Ga2 Sb1 Se1 in No. 123 by DFT (PBEsol) -> formation energy from the elements -0.20 eV atom⁻¹
Ge2SiN4 in Fd-3m by DFT (LDA) -> calculated direct band gap 1.636 eV
Mg1 Mn3 S1 Se1 Te2 in No. 6 by DFT (r2SCAN) (remark: not the ground state) -> volume 28.1 Å³ per atom
Cs2 O4 P1 Tl1 in No. 44 by r2SCAN+D3(BJ)-ATM (remark: without LO-TO splitting) -> maximum zone-center phonon frequency (no LO-TO splitting) 1021 cm^-1
Al1 O2 Tl1 in No. 194 by PET-OMAD-S (machine-learned potential) (remark: without LO-TO splitting) -> maximum zone-center phonon frequency (no LO-TO splitting) 600 cm^-1
Br1 Sb1 Zn2 in No. 122 by DFT (PBEsol) -> calculated band gap 0.88 eV
Cu1 Ge1 N1 O1 in No. 26 by DFT (PBEsol) -> formation energy from the elements -0.57 eV atom⁻¹
B2 Ba1 S6 Si1 in No. 1 by vdW-DF3-opt1 -> volume 18.8 Å³ per atom
Sc2 Te1 in No. 139 by PET-OMat-S (machine-learned potential) -> lowest zone-center optical phonon frequency (negative if imaginary) 82.20 cm^-1
Al1 B1 Ga2 P4 in No. 160 by DFT (PBEsol) -> lowest zone-center optical phonon frequency (negative if imaginary) 68.12 cm^-1, κl,avg (300 K) 19.12 W/mK, lattice thermal conductivity perpendicular to the c axis at 300 K 21.11 W/mK, average κL at 300 K (isotopically pure) 19.59 W/mK
L12 VRh3, under uniaxial strain of +2.4% in the [001] direction, other dimensions fixed by HISS -> DOS near EF (about ±0.2 eV) 0.363 states/eV per atom, avg. Fermi velocity vF 6.748 10⁵ m/s, total energy per atom referenced to zero strain 10.95 meV per atom, uniaxial stress (+ tensile, − compressive) 10.94 GPa
Nb3B4 in Immm by SevenNet-l3i5 (machine-learned potential) (remark: without LO-TO splitting) -> maximum zone-center phonon frequency (no LO-TO splitting) 730 cm^-1
Fe4 Ir1 in No. 87 by DFT (PBEsol) -> volume 11.8 Å³ per atom
CsCl-type TiCo, (110) plane strained biaxially by +3%, remaining dimensions unchanged by hybrid DFT (HSE06) (remark: doubtful) -> DOS near EF (about ±0.2 eV) 0.312 states/eV per atom, spin polarization P close to the Fermi level 57.25 %, largest local magnetic moment (spin contribution) 1.778 μ_B
Au3 C1 in No. 166 by hybrid DFT (HSE06) -> DOS near EF (about ±0.4 eV) 0.354 states/eV per atom, highest Γ-point phonon frequency of the simulation cell 572.1 cm^-1
Bi2 S3 Sb2 Te3 in No. 166, shear strain of +2.25% between the [1-100] and [0001] directions by r2SCAN+D3(BJ) -> total energy per atom referenced to zero strain 0.914 meV per atom, σ_shear 0.457 GPa